DFT results

DFT-PBEsol run on MoCoGe, slab model of the (001) surface, thickness ≈ 14 Å, indices referred to the ordered cell, Hf substituted for the outermost Mo finished: work function = 3.86 eV
HSE03 run on (100)-oriented Rh₃Cu surface (I4/mmm), thickness t = 7.5 Å finished: work function = 5.07 eV
vdW-DF2 run on (100)-oriented VCr₇ surface (I4/mmm), thickness t = 4.0 Å finished: work function = 4.84 eV
HISS run on (010)-oriented Ba₄SrAu surface (P2₁/m), thickness t = 16.7 Å finished: work function = 2.27 eV